Relaxed structures from a DFT study of Cu on Ga's site at the Sb core of the 90° Shockley partial in GaSb (F-43m)

They can include metastable forms and reference structures, such as a clean host or a free molecule. Learned potentials proposed many of the starting structures, and made any amorphous part.

The defect in the dipole's cell (CuGa287Sb288), relaxed in r2SCAN:
576
Lattice="21.2393 -21.3152 0.0118 23.7565 21.3152 -0.032 0 0 17.3492" pbc="T T T"
Sb 22.108 -18.206 0.012
Ga 24.586 -17.307 0.013
Sb 16.955 -14.652 0.008
Sb 24.479 -14.649 0.009
Ga 19.462 -13.758 0.012
Ga 26.947 -13.713 0.004
Sb 11.879 -11.099 0.02
Sb 19.434 -11.092 0.008
Sb 26.918 -11.071 0
Ga 21.943 -10.208 0.006
Sb 29.436 -7.553 -0.006
Sb 21.982 -7.546 0.006
Ga 24.49 -6.654 0.002
Ga 31.928 -6.676 0.014
Ga 9.308 -6.619 0.015
Ga 16.979 -6.646 0
Sb 24.616 -3.993 0.002
Sb 31.999 -4.027 0.01
Sb 9.217 -3.95 0.018
Ga 4.149 -3.101 0.018
Ga 19.656 -3.108 0.001
Ga 27.129 -3.092 -0.008
Sb 20.013 -0.459 0
Ga 1.223 0.45 0.032
Sb 38.31 3.027 -0.017
Sb 22.862 3.103 -0.004
Sb 15.523 3.234 -0.001
Ga 33.095 3.907 0.018
Ga 25.389 4.006 -0.006
Ga 40.798 3.995 -0.014
Ga 18.001 4.056 0
Sb 33.092 6.605 0.024
Sb 18.073 6.69 0.005
Sb 25.508 6.666 -0.003
Ga 28.033 7.543 -0.001
Ga 35.62 7.516 -0.011
Ga 20.559 7.563 -0.003
Sb 13.124 10.188 -0.016
Sb 20.581 10.21 0.002
Sb 28.069 10.211 -0.002
Ga 15.611 11.052 0.024
Ga 23.068 11.107 -0.007
Ga 30.586 11.098 0.01
Sb 23.027 13.764 -0.009
Sb 30.559 13.772 -0.005
Ga 18.057 14.575 -0.012
Ga 25.52 14.656 -0.012
Sb 25.409 17.315 -0.018
Ga 20.401 18.179 -0.015
Sb 3.768 -0.444 0.097
Ga 8.595 0.436 0.078
Sb 15.581 13.69 0.062
Ga 34.49 -3.161 0.184
Ga 14.95 0.673 0.333
Sb 35.04 -0.575 0.599
Ga 12.659 0.664 1.335
Sb 37.628 -0.665 1.923
Sb 13.229 -3.857 2.006
Sb 11.875 3.155 2.026
Sb 30.626 -11.094 2.146
Ga 13.173 -6.55 2.096
Ga 15.857 -3.045 2.143
Sb 31.13 -0.494 2.115
Ga 26.286 0.456 2.089
Ga 42.5 0.462 2.133
Ga 7.026 4.059 2.122
Ga 14.29 4.144 2.132
Ga 9.414 7.592 2.101
Ga 24.122 18.194 2.148
Sb 18.367 -18.2 2.171
Ga 20.857 -17.299 2.18
Sb 20.738 -14.644 2.176
Sb 28.183 -14.617 2.154
Ga 15.64 -13.805 2.176
Ga 23.231 -13.757 2.174
Sb 15.645 -11.112 2.17
Sb 23.194 -11.1 2.17
Ga 33.126 -10.277 2.16
Ga 10.623 -10.165 2.192
Ga 18.166 -10.211 2.179
Ga 25.684 -10.201 2.172
Sb 33.117 -7.651 2.163
Sb 10.635 -7.464 2.18
Sb 18.209 -7.535 2.185
Sb 25.715 -7.549 2.169
Ga 20.737 -6.659 2.177
Ga 28.21 -6.668 2.159
Sb 5.456 -3.965 2.195
Sb 20.867 -3.993 2.183
Sb 28.312 -4.014 2.159
Ga 38.005 -3.272 2.171
Ga 23.395 -3.094 2.167
Ga 30.809 -3.147 2.176
Ga 7.965 -3.021 2.228
Sb 16.41 -0.426 2.243
Sb 23.733 -0.444 2.151
Ga 18.904 0.447 2.201
Ga 5.077 0.461 2.248
Sb 4.588 3.105 2.171
Sb 19.154 3.104 2.171
Sb 26.643 3.104 2.151
Ga 36.906 3.831 2.151
Ga 21.652 3.998 2.167
Ga 29.218 3.959 2.153
Sb 29.3 6.638 2.162
Sb 36.876 6.552 2.15
Sb 21.771 6.655 2.166
Sb 14.352 6.758 2.169
Ga 31.845 7.506 2.201
Ga 16.85 7.56 2.174
Ga 24.27 7.558 2.165
Sb 16.855 10.195 2.187
Sb 24.311 10.22 2.165
Sb 31.868 10.204 2.179
Ga 19.337 11.083 2.171
Ga 26.816 11.113 2.164
Sb 19.293 13.729 2.17
Sb 26.791 13.779 2.16
Ga 21.767 14.635 2.162
Ga 29.299 14.683 2.166
Sb 21.653 17.288 2.151
Sb 23.769 20.852 2.156
Ga 35.591 -6.793 2.269
Sb 34.27 2.989 2.269
Sb 35.552 -4.165 2.359
Sb 7.668 -0.357 2.412
Ga 33.615 0.379 2.583
Sb 12.668 -0.374 3.869
Ga 12.073 -2.974 4.226
Sb 41.227 -0.466 4.25
Ga 29.889 0.441 4.231
Ga 38.648 0.439 4.185
Ga 10.67 4.106 4.225
Sb 22.115 -18.203 4.348
Sb 16.958 -14.657 4.34
Sb 24.471 -14.654 4.343
Ga 19.467 -13.765 4.343
Ga 26.951 -13.765 4.338
Sb 19.44 -11.101 4.341
Sb 26.902 -11.119 4.336
Ga 14.389 -10.164 4.328
Ga 21.947 -10.216 4.339
Ga 29.385 -10.249 4.321
Sb 21.987 -7.555 4.338
Sb 29.382 -7.617 4.329
Sb 14.41 -7.466 4.303
Ga 31.883 -6.84 4.332
Ga 24.49 -6.655 4.335
Sb 31.883 -4.225 4.328
Sb 24.614 -3.999 4.331
Ga 19.622 -3.085 4.348
Ga 27.122 -3.106 4.325
Sb 27.394 -0.452 4.3
Ga 1.242 0.458 4.327
Sb 15.441 3.105 4.278
Sb 22.874 3.103 4.332
Sb 38.304 3.086 4.31
Sb 8.199 3.228 4.324
Ga 17.929 3.984 4.333
Ga 25.402 4.003 4.321
Ga 40.824 3.994 4.304
Sb 18.041 6.64 4.341
Sb 10.652 6.737 4.256
Sb 25.522 6.669 4.327
Ga 20.532 7.529 4.333
Ga 35.628 7.497 4.329
Ga 13.128 7.601 4.337
Ga 28.047 7.558 4.324
Sb 13.118 10.225 4.34
Sb 20.567 10.181 4.334
Sb 28.093 10.234 4.327
Ga 23.054 11.09 4.334
Ga 30.615 11.145 4.337
Sb 23.016 13.748 4.33
Sb 30.622 13.836 4.328
Ga 18.057 14.591 4.348
Ga 25.507 14.641 4.326
Sb 25.388 17.299 4.319
Ga 20.408 18.198 4.315
Ga 24.592 -17.304 4.351
Sb 11.88 -11.112 4.353
Ga 16.955 -6.609 4.351
Ga 9.39 -6.501 4.357
Sb 39.218 -4.079 4.362
Sb 17.048 -3.934 4.362
Sb 9.412 -3.787 4.359
Ga 4.117 -3.115 4.351
Sb 3.753 -0.455 4.351
Sb 19.991 -0.437 4.422
Ga 15.152 0.432 4.392
Ga 22.543 0.452 4.357
Sb 30.442 3.06 4.353
Ga 33.07 3.885 4.449
Sb 33.091 6.587 4.401
Ga 15.621 11.036 4.364
Sb 15.6 13.664 4.401
Ga 34.297 -3.284 4.539
Ga 8.783 0.661 4.681
Sb 33.797 -0.695 5.07
Ga 11.067 0.65 5.691
Sb 31.146 -0.669 6.27
Sb 37.67 -0.508 6.43
Ga 42.49 0.452 6.417
Sb 11.822 3.14 6.374
Ga 9.423 7.577 6.444
Sb 18.347 -18.208 6.513
Ga 20.843 -17.311 6.517
Sb 20.728 -14.652 6.517
Sb 28.181 -14.61 6.522
Ga 15.693 -13.752 6.51
Ga 23.223 -13.769 6.515
Sb 15.668 -11.077 6.495
Sb 23.183 -11.111 6.512
Sb 30.628 -11.101 6.488
Ga 10.624 -10.174 6.522
Ga 18.187 -10.2 6.508
Ga 25.673 -10.219 6.503
Ga 33.117 -10.248 6.521
Sb 25.695 -7.569 6.506
Sb 33.11 -7.623 6.529
Sb 10.635 -7.474 6.521
Sb 18.227 -7.534 6.503
Ga 20.751 -6.658 6.505
Ga 28.19 -6.709 6.501
Ga 13.168 -6.555 6.491
Sb 28.255 -4.067 6.504
Sb 5.431 -3.998 6.51
Sb 20.88 -3.998 6.501
Sb 13.217 -3.86 6.479
Ga 30.746 -3.27 6.482
Ga 37.962 -3.173 6.509
Ga 23.409 -3.1 6.502
Ga 7.928 -3.047 6.507
Sb 23.756 -0.452 6.513
Ga 26.267 0.475 6.491
Sb 4.586 3.118 6.51
Sb 19.129 3.093 6.506
Sb 26.624 3.119 6.501
Ga 14.307 4.006 6.463
Ga 21.642 3.984 6.497
Ga 29.18 3.998 6.494
Ga 37.036 3.974 6.524
Ga 7.036 4.07 6.52
Sb 21.764 6.646 6.501
Sb 36.943 6.647 6.501
Sb 14.331 6.657 6.485
Sb 29.286 6.665 6.503
Ga 16.82 7.525 6.51
Ga 24.268 7.543 6.496
Ga 31.825 7.538 6.538
Sb 16.845 10.167 6.53
Sb 24.307 10.205 6.498
Sb 31.861 10.223 6.513
Ga 19.332 11.054 6.503
Ga 26.813 11.095 6.496
Sb 19.303 13.699 6.5
Sb 26.78 13.759 6.492
Ga 21.767 14.64 6.496
Ga 29.285 14.656 6.49
Sb 21.657 17.3 6.488
Ga 24.129 18.205 6.488
Sb 23.799 20.868 6.465
Ga 35.599 -6.801 6.579
Sb 35.565 -4.173 6.649
Ga 15.811 -3.008 6.553
Sb 7.335 -0.43 6.612
Ga 4.854 0.457 6.554
Ga 18.677 0.451 6.581
Sb 34.515 3.051 6.634
Sb 16.074 -0.346 6.735
Ga 35.239 0.473 6.953
Sb 11.065 -0.408 8.204
Sb 14.443 -7.515 8.639
Ga 11.719 -3.004 8.552
Sb 27.552 -0.455 8.597
Sb 41.385 -0.47 8.625
Ga 30.143 0.445 8.556
Ga 38.896 0.422 8.56
Sb 30.477 3.09 8.638
Ga 10.685 4.088 8.559
Sb 10.644 6.716 8.611
Sb 22.108 -18.206 8.689
Ga 24.585 -17.308 8.688
Sb 24.478 -14.65 8.684
Sb 16.961 -14.645 8.687
Ga 19.469 -13.755 8.688
Ga 26.946 -13.715 8.678
Sb 11.88 -11.102 8.696
Sb 19.436 -11.089 8.684
Sb 26.915 -11.074 8.675
Ga 14.4 -10.197 8.669
Ga 21.945 -10.207 8.681
Ga 29.409 -10.205 8.657
Sb 29.428 -7.561 8.67
Sb 21.982 -7.545 8.681
Ga 24.49 -6.655 8.678
Ga 31.921 -6.694 8.692
Ga 9.308 -6.62 8.689
Ga 16.98 -6.646 8.675
Sb 39.207 -4.104 8.655
Sb 9.217 -3.952 8.692
Sb 17.105 -3.982 8.669
Sb 24.613 -3.994 8.677
Sb 31.971 -4.045 8.695
Ga 4.151 -3.101 8.692
Ga 19.656 -3.108 8.675
Ga 27.125 -3.096 8.671
Sb 20.012 -0.459 8.674
Ga 1.228 0.451 8.706
Ga 22.527 0.455 8.657
Sb 8.263 3.114 8.659
Sb 22.861 3.103 8.67
Sb 38.336 3.052 8.686
Sb 15.521 3.234 8.674
Ga 25.388 4.007 8.67
Ga 40.83 4.006 8.668
Ga 18 4.056 8.674
Sb 33.096 6.598 8.697
Sb 18.071 6.69 8.68
Sb 25.506 6.666 8.671
Ga 28.03 7.544 8.675
Ga 35.627 7.512 8.674
Ga 13.131 7.557 8.65
Ga 20.559 7.561 8.671
Sb 13.124 10.186 8.66
Sb 20.581 10.207 8.675
Sb 28.068 10.211 8.671
Ga 15.613 11.045 8.699
Ga 23.068 11.106 8.666
Ga 30.585 11.099 8.684
Sb 15.585 13.681 8.741
Sb 23.028 13.763 8.664
Sb 30.558 13.772 8.668
Ga 18.059 14.571 8.659
Ga 25.521 14.655 8.662
Sb 25.412 17.315 8.656
Ga 20.403 18.179 8.658
Sb 3.771 -0.444 8.771
Ga 8.595 0.436 8.753
Ga 33.085 3.899 8.755
Ga 34.476 -3.256 8.868
Ga 14.951 0.673 9.009
Sb 34.986 -0.676 9.386
Ga 12.66 0.664 10.009
Sb 37.628 -0.663 10.609
Sb 13.229 -3.857 10.68
Sb 11.875 3.155 10.701
Sb 28.183 -14.617 10.829
Ga 23.232 -13.757 10.849
Sb 15.644 -11.112 10.847
Sb 23.194 -11.1 10.846
Sb 30.626 -11.095 10.822
Ga 33.126 -10.278 10.836
Ga 25.684 -10.201 10.847
Sb 33.115 -7.652 10.843
Sb 25.714 -7.549 10.845
Ga 28.21 -6.669 10.837
Ga 13.173 -6.55 10.77
Sb 28.31 -4.014 10.838
Ga 38.001 -3.28 10.844
Ga 23.394 -3.095 10.843
Ga 15.857 -3.045 10.817
Sb 31.119 -0.497 10.801
Sb 23.729 -0.445 10.825
Ga 26.282 0.457 10.769
Ga 42.507 0.464 10.818
Sb 4.588 3.104 10.846
Sb 19.154 3.104 10.845
Sb 26.643 3.105 10.825
Ga 21.652 3.998 10.842
Ga 29.218 3.962 10.841
Ga 7.026 4.059 10.797
Ga 14.289 4.144 10.807
Sb 29.299 6.64 10.835
Sb 36.876 6.552 10.837
Sb 21.77 6.655 10.841
Sb 14.352 6.757 10.845
Ga 9.414 7.591 10.776
Ga 24.27 7.558 10.84
Sb 24.31 10.219 10.839
Sb 31.868 10.203 10.849
Ga 19.337 11.082 10.843
Ga 26.816 11.113 10.838
Sb 19.295 13.728 10.842
Sb 26.791 13.779 10.834
Ga 21.769 14.634 10.833
Ga 29.299 14.682 10.84
Sb 21.655 17.287 10.825
Ga 24.125 18.193 10.822
Sb 23.775 20.852 10.83
Sb 18.37 -18.2 10.861
Ga 20.86 -17.299 10.86
Sb 20.738 -14.643 10.854
Ga 15.642 -13.806 10.857
Ga 10.623 -10.166 10.867
Ga 18.166 -10.212 10.855
Sb 10.636 -7.465 10.854
Sb 18.209 -7.536 10.86
Ga 35.593 -6.809 10.949
Ga 20.736 -6.659 10.852
Sb 5.457 -3.966 10.869
Sb 20.866 -3.994 10.858
Ga 30.806 -3.149 10.872
Ga 7.966 -3.021 10.903
Sb 16.411 -0.426 10.917
Ga 18.905 0.447 10.876
Ga 5.078 0.46 10.922
Ga 36.911 3.831 10.857
Ga 31.844 7.506 10.879
Ga 16.85 7.559 10.85
Sb 16.856 10.194 10.865
Sb 34.272 2.992 10.98
Sb 35.554 -4.182 11.062
Sb 7.668 -0.357 11.087
Ga 33.571 0.4 11.355
Sb 12.669 -0.374 12.543
Ga 12.073 -2.973 12.9
Sb 41.223 -0.473 12.921
Ga 29.887 0.444 12.925
Ga 38.631 0.409 12.938
Ga 10.671 4.105 12.9
Sb 10.653 6.737 12.932
Sb 22.116 -18.203 13.027
Ga 24.594 -17.303 13.027
Sb 16.952 -14.663 13.021
Sb 24.473 -14.652 13.019
Ga 19.462 -13.769 13.02
Ga 26.953 -13.762 13.013
Sb 11.879 -11.111 13.028
Sb 19.437 -11.104 13.017
Sb 26.905 -11.114 13.011
Ga 14.387 -10.164 13.005
Ga 21.945 -10.217 13.015
Ga 29.39 -10.242 12.996
Sb 21.986 -7.556 13.013
Sb 29.39 -7.607 13.005
Sb 14.41 -7.466 12.977
Ga 31.89 -6.82 13.012
Ga 24.489 -6.656 13.011
Ga 16.954 -6.609 13.026
Ga 9.389 -6.501 13.031
Sb 31.911 -4.203 13.015
Sb 39.219 -4.081 13.037
Sb 24.613 -3.999 13.007
Sb 17.048 -3.934 13.036
Sb 9.412 -3.787 13.033
Ga 4.118 -3.115 13.025
Ga 19.621 -3.085 13.023
Ga 27.121 -3.105 13.004
Sb 3.754 -0.455 13.026
Sb 27.394 -0.451 12.975
Ga 1.243 0.458 13.003
Ga 22.544 0.452 13.034
Sb 15.442 3.105 12.953
Sb 22.875 3.103 13.007
Sb 30.454 3.065 13.029
Sb 38.286 3.064 13.016
Sb 8.199 3.229 12.999
Ga 17.93 3.984 13.008
Ga 25.403 4.002 12.997
Ga 40.803 3.985 12.988
Sb 18.042 6.64 13.016
Sb 25.523 6.669 13.002
Ga 20.533 7.53 13.008
Ga 35.621 7.499 13.015
Ga 13.129 7.601 13.012
Ga 28.048 7.558 13.001
Sb 13.119 10.226 13.016
Sb 20.566 10.183 13.008
Sb 28.093 10.234 13.001
Ga 15.622 11.038 13.042
Ga 23.054 11.091 13.008
Ga 30.615 11.144 13.01
Sb 23.016 13.748 13.004
Sb 30.622 13.835 13.001
Ga 18.059 14.593 13.018
Ga 25.507 14.641 13
Sb 25.387 17.299 12.994
Ga 20.411 18.195 12.988
Sb 19.992 -0.437 13.097
Ga 15.153 0.432 13.066
Sb 33.086 6.593 13.071
Sb 15.601 13.666 13.086
Ga 34.308 -3.196 13.213
Ga 33.091 3.895 13.19
Ga 8.782 0.661 13.355
Sb 33.926 -0.609 13.828
Ga 11.066 0.65 14.363
Sb 31.189 -0.655 14.931
Sb 11.823 3.139 15.049
Sb 37.546 -0.527 15.116
Ga 42.484 0.445 15.093
Ga 14.308 4.006 15.138
Ga 9.424 7.58 15.119
Sb 23.797 20.868 15.138
Sb 18.34 -18.213 15.19
Ga 20.836 -17.314 15.193
Sb 20.726 -14.655 15.192
Sb 28.182 -14.608 15.197
Ga 15.673 -13.762 15.186
Ga 23.222 -13.769 15.19
Sb 15.662 -11.082 15.17
Sb 23.183 -11.111 15.187
Sb 30.631 -11.096 15.163
Ga 10.623 -10.172 15.196
Ga 18.181 -10.204 15.183
Ga 25.673 -10.217 15.177
Ga 33.12 -10.242 15.196
Sb 25.697 -7.568 15.18
Sb 33.116 -7.615 15.203
Sb 10.634 -7.472 15.196
Sb 18.224 -7.536 15.177
Ga 20.748 -6.66 15.18
Ga 28.191 -6.703 15.176
Ga 13.168 -6.555 15.166
Sb 28.265 -4.062 15.178
Sb 5.43 -3.998 15.185
Sb 20.879 -3.999 15.176
Sb 13.217 -3.859 15.153
Ga 30.753 -3.244 15.158
Ga 23.408 -3.101 15.178
Ga 37.984 -3.141 15.18
Ga 7.928 -3.046 15.181
Ga 15.811 -3.008 15.227
Sb 23.759 -0.453 15.189
Ga 4.853 0.457 15.231
Ga 26.272 0.472 15.171
Sb 4.588 3.119 15.185
Sb 19.131 3.093 15.181
Sb 26.625 3.118 15.175
Ga 36.932 3.929 15.2
Ga 21.644 3.985 15.172
Ga 29.181 3.993 15.168
Ga 7.038 4.071 15.195
Sb 21.765 6.647 15.176
Sb 36.927 6.623 15.178
Sb 14.332 6.658 15.16
Sb 29.288 6.663 15.178
Ga 16.821 7.526 15.185
Ga 24.27 7.544 15.171
Ga 31.826 7.543 15.213
Sb 16.846 10.169 15.207
Sb 24.307 10.206 15.173
Sb 31.86 10.227 15.187
Ga 19.332 11.058 15.177
Ga 26.814 11.095 15.171
Sb 19.3 13.703 15.175
Sb 26.78 13.76 15.167
Ga 21.767 14.64 15.17
Ga 29.285 14.655 15.165
Sb 21.655 17.297 15.163
Ga 24.127 18.205 15.162
Ga 35.598 -6.768 15.255
Sb 35.572 -4.141 15.32
Sb 7.334 -0.429 15.287
Ga 18.678 0.45 15.256
Sb 34.456 2.916 15.305
Sb 16.075 -0.346 15.41
Cu 35.271 0.504 15.641
Sb 11.065 -0.407 16.877
Ga 11.72 -3.004 17.227
Ga 30.163 0.44 17.2
Ga 38.871 0.391 17.187
Ga 10.687 4.088 17.233
Ga 14.399 -10.196 17.342
Ga 29.412 -10.198 17.331
Sb 14.443 -7.514 17.313
Sb 39.205 -4.106 17.328
Sb 17.105 -3.981 17.344
Sb 27.567 -0.453 17.273
Sb 41.374 -0.475 17.295
Ga 22.529 0.455 17.333
Sb 8.264 3.115 17.334
Sb 30.482 3.09 17.31
Sb 10.644 6.718 17.286
Ga 13.132 7.558 17.324
